Calculated properties

Within r2SCAN+D3(BJ), LaBr2 (lanthanum dibromide) (space group R3m, #160) (-1.2% biaxial strain in the (0001) plane) is found to have a lowest zone-centre optic mode frequency (negative when imaginary) of 85.32 cm^-1.
Within r²SCAN, ordered TlCd0.5Zn0.5F3 (space group P4/mmm, #123) (at 8 GPa) is found to have a lowest zone-centre optic mode frequency (negative when imaginary) of -45.27 cm^-1, an ε_∞ (isotropic average) of 3.282, a static refractive index n(0) averaged over directions of 1.812 and a birefringence (n_e − n_o) of 0.004.
Within HSE06, RbHI2 (space group I4/mcm, #140) is found to have a lowest zone-centre optic mode frequency (negative when imaginary) of 23.91 cm^-1.
Y2SSeH2 (space group P-3m1, #164) was studied in MACE-MPA-0+D3(BJ) (machine-learned potential), where its lowest zone-centre optic mode frequency (negative when imaginary) equals 109.1 cm^-1.
Within PET-OMAD-S (machine-learned potential), Pb3Sn3S2Se4 (space group P-3m1, #164) (+0.75% uniaxial strain along [1-100]) is found to have a lowest zone-centre optic mode frequency (negative when imaginary) of 27.60 cm^-1.
Within PBEsol, MoPt2Ni2 (space group C2/m, #12) is found to have a lowest zone-centre optic mode frequency (negative when imaginary) of 149.7 cm^-1.
Within MACE-MPA-0 (machine-learned potential), KNaSe (space group P4/nmm, #129) is found to have a lowest zone-centre optic mode frequency (negative when imaginary) of 75.28 cm^-1.
SrCaIr4Ge4 (space group Cmmm) (+1.5% biaxial strain in the (001) plane, other dimensions held) was studied in PET-OMat-S (machine-learned potential), where its lowest zone-centre optic mode frequency (negative when imaginary) equals 67.09 cm^-1.
NaIn2GaI4 (space group P2/m, #10) (-1.5% uniaxial strain along [001]) was studied in r²SCAN, where its lowest zone-centre optic mode frequency (negative when imaginary) equals 24.02 cm^-1, its ε_∞ (isotropic average) equals 6.006 and its static refractive index n(0) averaged over directions equals 2.451.
Within r²SCAN, PbGe4SSe4 (space group R3m, #160) is found to have a lowest zone-centre optic mode frequency (negative when imaginary) of 30.79 cm^-1.
Within HSE06, MnP-type NiSi (space group Pnma) (+2% uniaxial strain along [100]) is found to have a lowest zone-centre optic mode frequency (negative when imaginary) of 159.8 cm^-1.
TiSe2 (titanium diselenide) (space group P63mc, #186) (+0.8% biaxial strain in the (0001) plane) was studied in HSE06+D3(BJ), where its lowest zone-centre optic mode frequency (negative when imaginary) equals 30.28 cm^-1.
Ga4AlNAs4 (space group R3m, #160) was studied in PBEsol, where its lowest zone-centre optic mode frequency (negative when imaginary) equals 42.30 cm^-1.
SrPd3Au2 (space group P6/mmm, #191) was studied in PET-OMat-S (machine-learned potential), where its lowest zone-centre optic mode frequency (negative when imaginary) equals 39.13 cm^-1.
HfCr2N (space group P4/nmm, #129) (on the lattice of HfV2N) was studied in MACE-MPA-0 (machine-learned potential), where its lowest zone-centre optic mode frequency (negative when imaginary) equals 88.59 cm^-1.
Within vdW-DF2, SnSe2 (tin diselenide) (space group I-42d, #122) (-3% uniaxial strain along [110]) (remark: doubtful: it relaxed to a cell whose proportions differ from the given one's by over 8%) is found to have a lowest zone-centre optic mode frequency (negative when imaginary) of 17.77 cm^-1.
V2ZrN (space group Cmmm, #65) was studied in MACE-MPA-0 (machine-learned potential), where its lowest zone-centre optic mode frequency (negative when imaginary) equals 133.7 cm^-1.
ordered In0.5Ga0.25Al0.25Sb (space group Amm2, #38) was studied in PBEsol, where its lowest zone-centre optic mode frequency (negative when imaginary) equals 32.54 cm^-1, its lattice thermal conductivity at 300 K, averaged over x, y and z equals 11.42 W/(m·K) and its average κ_L at 300 K (isotopically pure) equals 11.50 W/(m·K).
Within r²SCAN, CsRhTe2 (space group R-3m) is found to have a lowest zone-centre optic mode frequency (negative when imaginary) of 51.62 cm^-1.
HfCuPd3Zn (space group R3m, #160) was studied in r²SCAN, where its lowest zone-centre optic mode frequency (negative when imaginary) equals -80.65 cm^-1.
BeCdO2 (space group I-42d, #122) (at 3 GPa) was studied in r2SCAN+D3(BJ)-ATM, where its lowest zone-centre optic mode frequency (negative when imaginary) equals 124.9 cm^-1, its ε_∞ (isotropic average) equals 4.229, its static refractive index n(0) averaged over directions equals 2.056 and its birefringence (n_e − n_o) equals -0.014.
CrMn2Ni (space group Fm-3m, #225) (+1.2% biaxial strain in the (001) plane) was studied in MEAM (force field), where its lowest zone-centre optic mode frequency (negative when imaginary) equals 149.3 cm^-1.
AgMnO2 (space group C2/m, #12) (+2% biaxial strain in the (100) plane, other dimensions held) was studied in PET-OMat-S (machine-learned potential) (remark: not the ground state), where its lowest zone-centre optic mode frequency (negative when imaginary) equals 89.01 cm^-1.
RbLi2SbBr6 (space group R-3, #148) (+0.8% biaxial strain in the (0001) plane) was studied in vdW-DF-cx, where its lowest zone-centre optic mode frequency (negative when imaginary) equals 44.00 cm^-1.